Simulation summary

When the capture of a free electron by vapor-phase Cr(CO)4(PH3) with dissociation to Cr(CO)4⁻ + PH3 is calculated with PBE0-D3(BJ)//ωB97X-D3(BJ) (remark: not checked against measurements), the thermochemical threshold energy at 0 K is -0.36 eV.
We ran r2SCAN-D4//ωB97X-D3(BJ) on the gas-phase dissociative electron attachment e⁻ + Sn(dmae)2 → Sn(dmae)⁻ (rearranged) + dmae (dmae: 2-dimethylaminoethoxo) (remark: not checked against measurements) and found that its thermochemical threshold energy at 0 K is 3.24 eV.
We ran PBE0-D3(BJ)//ωB97X-D3(BJ) on the gas-phase dissociative ionization e⁻ + Nb(iPr)F4 → NbF4⁺ + iPr + 2 e⁻ (remark: not checked against measurements) and found that its thermochemical threshold energy at 0 K is 10.21 eV.
We ran PBE0-D3(BJ)//ωB97X-D3(BJ) on the gas-phase dissociative electron attachment e⁻ + Nb(tBu)Cl4 → Nb(tBu)Cl3 + Cl⁻ (remark: not checked against measurements) and found that its thermochemical threshold energy at 0 K is -0.64 eV.
We ran CCSD(T)//ωB97X-D3(BJ) on the gas-phase dissociative electron attachment e⁻ + ZrCl2(OiPr) → ZrCl2 + OiPr⁻ (remark: not checked against measurements) and found that its thermochemical threshold energy at 0 K is 3.71 eV.
We ran r2SCAN-D4//ωB97X-D3(BJ) on the gas-phase dissociative ionization e⁻ + ScCl2(NHtBu) → ScCl(NHtBu) + Cl⁺ + 2 e⁻ (remark: not checked against measurements) and found that its thermochemical threshold energy at 0 K is 18.39 eV.
When the gas-phase ion-pair formation e⁻ + TeMe(NEt2) → TeMe⁻ + NEt2⁺ (rearranged) + e⁻ is calculated with CCSD(T)//ωB97X-D3(BJ) (remark: not checked against measurements), the thermochemical threshold energy at 0 K is 5.18 eV.
We ran r2SCAN-D4//ωB97X-D3(BJ) on the gas-phase ion-pair formation e⁻ + Ti(OtBu)4 → Ti(OtBu)3⁺ + OtBu⁻ + e⁻ (remark: not checked against measurements) and found that its thermochemical threshold energy at 0 K is 8.52 eV.